{"compound": "Ge4SSe3", "space_group": "Pm", "method": "rev-vdW-DF2", "electron effective mass [m0]": 0.25}
{"compound": "α-quartz silicon(IV) oxide", "space_group": "P3221", "system": "under 10 GPa", "method": "DFT-PBE", "electron effective mass [m0]": 0.47, "experiment": "SiO2 (amorphous): electron mass = 0.5 m_e (film, tunnelling effective mass, thermally grown thin oxide, Fowler-Nordheim tunnelling)"}
{"compound": "MgTlH3", "space_group": "Pm-3m", "method": "TASK", "electron effective mass [m0]": 0.26}
{"compound": "Sb4Se3S3", "space_group": "Pmn21", "system": "-1.6% biaxial strain in the (010) plane", "method": "PBE+D3(BJ)", "remark": "doubtful: the k-points may have missed a band edge, or a crossing of bands", "electron effective mass [m0]": 0.41}
{"compound": "cubic lead(II) zirconate", "space_group": "Pm-3m", "method": "DFT-PBE", "electron effective mass [m0]": 0.28}
{"compound": "Sn3S5Se", "space_group": "P3m1", "method": "DFT (LDA)", "electron effective mass [m0]": 0.34}
{"compound": "SiGe", "space_group": "I-4m2", "system": "-1.6% biaxial strain in the (001) plane", "method": "DFT-PBEsol", "remark": "doubtful: the gap is so narrow that the bands may be inverted", "electron effective mass [m0]": 0.26}
{"compound": "GaAlO3", "space_group": "Cm", "system": "+2% biaxial strain parallel to (001)", "method": "DFT-PBEsol", "electron effective mass [m0]": 0.30}
{"compound": "SnWO5", "space_group": "Pm", "method": "DFT-PBE", "remark": "doubtful", "electron effective mass [m0]": 0.66}
{"compound": "Sr2SiMnO6", "space_group": "P-3m1", "method": "DFT-PBEsol", "remark": "not the ground state", "electron effective mass [m0]": 1.44}
{"compound": "zirconium disulphide (ZrS2)", "space_group": "P-3m1", "system": "under 3 GPa", "method": "PBE+D3(BJ)", "electron effective mass [m0]": 0.50}
{"compound": "Ga2InP2As", "space_group": "Imm2", "method": "PBE+D3(BJ)", "electron effective mass [m0]": 0.07}
{"compound": "Ge2CO6", "space_group": "C222", "system": "under 2.5 GPa", "method": "DFT-r2SCAN", "electron effective mass [m0]": 0.48}
{"compound": "LaYTaNbO8", "space_group": "P2", "system": "-0.75% biaxial strain in the (001) plane", "method": "DFT-PBE", "electron effective mass [m0]": 2.26}
{"compound": "Mg2HgZn3S6", "space_group": "P3m1", "method": "DFT-r2SCAN", "electron effective mass [m0]": 0.23}
{"compound": "CdHgZn6S8", "space_group": "P3m1", "method": "DFT-PBEsol", "electron effective mass [m0]": 0.16}
{"compound": "LaBiSe2Cl2", "space_group": "P4mm", "method": "PW91", "electron effective mass [m0]": 0.19}
{"compound": "Cd3BeS3Se", "space_group": "P3m1", "method": "DFT-r2SCAN", "electron effective mass [m0]": 0.18}
{"compound": "PbCd4Se5", "space_group": "Imm2", "system": "+1.5% (010) biaxial strain, out-of-plane dimension fixed", "method": "DFT-PBE", "electron effective mass [m0]": 0.79}
{"compound": "ScIn2AlO6", "space_group": "R3", "system": "uniaxial strain ε = +1% along [0001]", "method": "DFT-PBE", "electron effective mass [m0]": 0.31}
{"compound": "Sn5S3Se7", "space_group": "Cm", "system": "+1.6% biaxial strain parallel to (010)", "method": "PBE+D3(BJ)", "remark": "doubtful: the k-points may have missed a band edge, or a crossing of bands", "electron effective mass [m0]": 0.32}
{"compound": "Li6TaNbO16", "space_group": "C2", "method": "DFT (LDA)", "electron effective mass [m0]": 0.90}
{"compound": "LaLuAl2O6", "space_group": "R32", "system": "-1.2% biaxial strain parallel to (0001)", "method": "rSCAN", "electron effective mass [m0]": 1.37}
{"compound": "BaTeO4", "space_group": "F-43m", "method": "DFT (LDA)", "electron effective mass [m0]": 0.35}